Crystal  System  Theory  Remark  Result
Mo substituting for one Ti atom at a depth of 1.8 Å in Si-terminated C54 TiSi2(111)  a < b < c setting  rev-vdW-DF2  this method missed its lab check on pure metals; the clean surface is partly reconstructed  ΔE_sub (Mo from Mo(s), Ti to Ti(s)) 0.74 eV; energy of the impurity at this site relative to the same kind of site 4.7 Å deep (negative means more stable here) 0.35 eV
substitutional Ru at the Si site 1.4 Å below the Si-terminated (011) surface of MnP-type RhSi  indices refer to a cell with b < a < c  RPBE on rescaled rev-vdW-DF2 geometries  the same calculation in rev-vdW-DF2 missed its lab check on pure metals  ΔE_sub (Ru from Ru(s), Si to Si(s)) 3.33 eV; energy of the impurity at this site relative to the same kind of site 4.2 Å deep (negative means more stable here) -0.49 eV
Ru in place of one Si atom 1.9 Å below the Si-terminated NbSi2(10-12) surface  -  RPBE on rescaled rev-vdW-DF2 geometries  the same calculation in rev-vdW-DF2 missed its lab check on pure metals  ΔE_sub (Ru from Ru(s), Si to Si(s)) 1.25 eV; energy of the impurity at this site relative to the same kind of site 4.1 Å deep (negative means more stable here) -0.53 eV
single Hf_Al defect 4.0 Å beneath the Al-terminated Al3Ti(110) surface  -  RPBE on rescaled rev-vdW-DF2 geometries  the same calculation in rev-vdW-DF2 missed its lab check on pure metals  ΔE_sub (Hf from Hf(s), Al to Al(s)) 0.50 eV
arsenic replacing one host atom in the outermost plane of the tungsten (100) surface  -  BEEF-vdW on rescaled rev-vdW-DF2 geometries  the same calculation in rev-vdW-DF2 missed its lab check on pure metals; metastable, as the impurity lies lower away from the site  ΔE_sub (As from AsH3(g) − 3/2 H2(g), W to W(s)) -2.50 eV; energy of the impurity at this site relative to the same kind of site 4.6 Å deep (negative means more stable here) -4.00 eV
single Ga-for-Co substitution 0.2 Å under the mixed Al–Co termination of CoAl(110)  -  BEEF-vdW on rescaled rev-vdW-DF2 geometries  the same calculation in rev-vdW-DF2 missed its lab check on pure metals  E_sub (Ga from GaH3(g) − 3/2 H2(g), Co to FM bulk Co) -1.51 eV; energy of the impurity at this site relative to the same kind of site 4.1 Å deep (negative means more stable here) -2.26 eV
N_Ti defect 2.2 Å below the Ti(0001) surface  N shifts off the site during geometry optimization  r²SCAN+rVV10 on rescaled rev-vdW-DF2 geometries  the same calculation in rev-vdW-DF2 missed its lab check on pure metals; magnetic, but relaxed without spin; metastable, as a structure with a displaced host atom lies over 1 eV lower  ΔE_sub (N from NH3(g) − 3/2 H2(g), Ti to Ti(s)) -0.52 eV; energy of the impurity at this site relative to the same kind of site 4.5 Å deep (negative means more stable here) -0.05 eV
single As_Si defect 2.7 Å beneath the Si-terminated IrSi(011) surface  indices refer to a cell with b < a < c  RPBE on rescaled rev-vdW-DF2 geometries  the same calculation in rev-vdW-DF2 missed its lab check on pure metals  ΔE_sub (As from AsH3(g) − 3/2 H2(g), Si to Si(s)) 0.85 eV
Al in place of one Si atom in the top plane of the Si-terminated NiSi2(111) surface  -  rev-vdW-DF2  this method missed its lab check on pure metals  ΔE_sub (Al from Al(s), Si to Si(s)) -0.32 eV; energy of the impurity at this site relative to the same kind of site 4.6 Å deep (negative means more stable here) 0.47 eV
Ta substituting for one Rh atom 2.2 Å beneath the stepped Rh(211) surface  -  rev-vdW-DF2  this method missed its lab check on pure metals  ΔE_sub (Ta from Ta(s), Rh to Rh(s)) -2.37 eV; energy of the impurity at this site relative to the same kind of site 4.5 Å deep (negative means more stable here) -0.49 eV
Cl in place of one Ni atom 1.4 Å below the Al-terminated NiAl(100) surface  -  RPBE on rescaled rev-vdW-DF2 geometries  the same calculation in rev-vdW-DF2 missed its lab check on pure metals; the clean slab may be magnetic; metastable, as the impurity lies over 1 eV lower away from the site  energy to replace nickel with chlorine, using ferromagnetic solid nickel and gas-phase HCl minus ½ H2 as reservoirs 4.14 eV
single N-for-Ti substitution 0.2 Å under the mixed Si–Ti termination of Ti5Si3(0001)  N shifts off the site during geometry optimization  RPBE on rescaled rev-vdW-DF2 geometries  the same calculation in rev-vdW-DF2 missed its lab check on pure metals  ΔE_sub (N from NH3(g) − 3/2 H2(g), Ti to Ti(s)) -0.35 eV; energy of the impurity at this site relative to the same kind of site 5.1 Å deep (negative means more stable here) -1.62 eV